formula & system & theory & remark & phononic thermal conductivity k$_{ph}$ at 200 K [W m⁻¹ K⁻¹] & phononic thermal conductivity k$_{ph}$ at 400 K [W m⁻¹ K⁻¹] & phononic thermal conductivity k$_{ph}$ at 600 K [W m⁻¹ K⁻¹] \\
\hline
zincite (zinc oxide) & substitutional Ga impurity at the Zn site, charge +1, no free-carrier scattering, 1e20 defects/cm³, averaged over directions & PBEsol (partly with r2SCAN force constants) + T-matrix and Boltzmann transport & the same calculation in r2SCAN missed its lab check on dopants that give free carriers; the defect's scattering is probably a little low & 70.5 & 30.0 & 18.0 \\